crystal & space group & system & theory & remark & result \\
\hline
BaAg$_2$SiSe$_4$ & No. 121 & p-type carriers & r2SCAN+SOC & The undoped crystal's own electrons and holes change the coefficient by 10 μV/K or more up to 10¹⁸ per cm³ at 900 K, and the second set's often at heavier doping and lower temperature too. Those values hang on the gap, and on giving electrons and holes the same relaxation time. r2SCAN usually makes a gap too narrow. HSE06 gives these bands a gap of 1.21 eV & highest power factor over relaxation time (with a coefficient of at least 100 microvolt per K, 600 K) 7.5 ×10¹⁰ W/(m K² s); highest power factor over relaxation time (with a coefficient of at least 100 microvolt per K, 900 K) 15 ×10¹⁰ W/(m K² s) \\
Ca$_2$AsPO$_7$ & No. 8 & mobile electrons & r2SCAN+SOC & - & highest power factor over relaxation time (300 K) 3.1 ×10¹⁰ W/(m K² s); highest power factor over relaxation time (600 K) 8.4 ×10¹⁰ W/(m K² s); highest power factor over relaxation time (900 K) 14 ×10¹⁰ W/(m K² s) \\
La$_2$SiO$_4$(CN$_2$) & No. 2 & mobile electrons & r2SCAN+SOC & The electrons are so heavy that they may hop rather than move in bands, which the calculation assumes & highest power factor over relaxation time (300 K) 4.3 ×10¹⁰ W/(m K² s); highest power factor over relaxation time (600 K) 3.3 ×10¹⁰ W/(m K² s); highest power factor over relaxation time (900 K) 2.6 ×10¹⁰ W/(m K² s) \\
Cs2SnSe3 & C2/m & electrons & HSE06+SOC & - & highest power factor over relaxation time (300 K) 5.5 ×10¹⁰ W/(m K² s); highest power factor over relaxation time (600 K) 13 ×10¹⁰ W/(m K² s); highest power factor over relaxation time (900 K) 18 ×10¹⁰ W/(m K² s) \\
alpha-Hg$_2$MoO$_4$ & - & p-type carriers & r2SCAN+SOC & - & highest power factor over relaxation time (300 K) 12 ×10¹⁰ W/(m K² s); highest power factor over relaxation time (600 K) 29 ×10¹⁰ W/(m K² s); highest power factor over relaxation time (900 K) 39 ×10¹⁰ W/(m K² s) \\
La3BiTe3 & R-3 & holes & HSE06+SOC & - & highest power factor over relaxation time (300 K) 6.5 ×10¹⁰ W/(m K² s); highest power factor over relaxation time (600 K) 13 ×10¹⁰ W/(m K² s); highest power factor over relaxation time (900 K) 16 ×10¹⁰ W/(m K² s) \\
NaLuS$_2$ & No. 166 & mobile electrons & r2SCAN+SOC & - & highest power factor over relaxation time (300 K) 13 ×10¹⁰ W/(m K² s); highest power factor over relaxation time (600 K) 36 ×10¹⁰ W/(m K² s); highest power factor over relaxation time (900 K) 65 ×10¹⁰ W/(m K² s) \\
RbSb$_2$(PO$_4$)(SO$_4$)$_2$ & No. 2 & mobile electrons & r2SCAN+SOC & - & highest power factor over relaxation time (300 K) 6.9 ×10¹⁰ W/(m K² s); highest power factor over relaxation time (600 K) 13 ×10¹⁰ W/(m K² s); highest power factor over relaxation time (900 K) 16 ×10¹⁰ W/(m K² s) \\
ZnBeO$_2$ & No. 122 & mobile electrons & HSE06+SOC & - & highest power factor over relaxation time (300 K) 2.6 ×10¹⁰ W/(m K² s); highest power factor over relaxation time (600 K) 7.2 ×10¹⁰ W/(m K² s); highest power factor over relaxation time (900 K) 13 ×10¹⁰ W/(m K² s) \\
Sr3B6O11F2 & P21 & holes & r2SCAN+SOC & The holes are so heavy that they may hop rather than move in bands, which the calculation assumes & highest power factor over relaxation time (300 K) 1.9 ×10¹⁰ W/(m K² s); highest power factor over relaxation time (600 K) 1.2 ×10¹⁰ W/(m K² s); highest power factor over relaxation time (900 K) 0.91 ×10¹⁰ W/(m K² s) \\
BaLa$_2$O$_4$ & No. 63 & p-type carriers & HSE06+SOC & - & highest power factor over relaxation time (300 K) 27 ×10¹⁰ W/(m K² s); highest power factor over relaxation time (600 K) 38 ×10¹⁰ W/(m K² s); highest power factor over relaxation time (900 K) 39 ×10¹⁰ W/(m K² s) \\
CsAu(NH3) & C2/c & holes & r2SCAN+SOC & The undoped crystal's own electrons and holes change the coefficient by 10 μV/K or more up to 10¹⁸ per cm³ at 900 K, and the second set's often at heavier doping and lower temperature too. Those values hang on the gap, and on giving electrons and holes the same relaxation time. r2SCAN usually makes a gap too narrow. HSE06 gives these bands a gap of 1.08 eV & highest power factor over relaxation time (300 K) 7.0 ×10¹⁰ W/(m K² s); highest power factor over relaxation time (600 K) 13 ×10¹⁰ W/(m K² s); highest power factor over relaxation time (900 K) 18 ×10¹⁰ W/(m K² s) \\
MgSc$_2$HfN$_4$ & No. 10 & mobile electrons & r2SCAN+SOC & The undoped crystal's own electrons and holes change the coefficient by 10 μV/K or more up to 10¹⁸ per cm³ at 300 K, up to 10¹⁹ at 600 K and up to 10²⁰ at 900 K, and the second set's often at heavier doping and lower temperature too. Those values hang on the gap, and on giving electrons and holes the same relaxation time. r2SCAN usually makes a gap too narrow. HSE06 gives these bands a gap of 0.72 eV & highest power factor over relaxation time (with a coefficient of at least 100 microvolt per K, 900 K) 27 ×10¹⁰ W/(m K² s) \\
AgTeSe$_3$ & No. 12 & p-type carriers & HSE06+SOC & - & highest power factor over relaxation time (300 K) 9.7 ×10¹⁰ W/(m K² s); highest power factor over relaxation time (600 K) 19 ×10¹⁰ W/(m K² s); highest power factor over relaxation time (900 K) 21 ×10¹⁰ W/(m K² s) \\
Ba2HoNbO6 & Fm-3m & holes & r2SCAN+SOC & - & highest power factor over relaxation time (300 K) 35 ×10¹⁰ W/(m K² s); highest power factor over relaxation time (600 K) 63 ×10¹⁰ W/(m K² s); highest power factor over relaxation time (900 K) 77 ×10¹⁰ W/(m K² s) \\
Na4OI2 & I4/mmm & electrons & HSE06+SOC & - & highest power factor over relaxation time (300 K) 2.2 ×10¹⁰ W/(m K² s); highest power factor over relaxation time (600 K) 6.1 ×10¹⁰ W/(m K² s); highest power factor over relaxation time (900 K) 11 ×10¹⁰ W/(m K² s) \\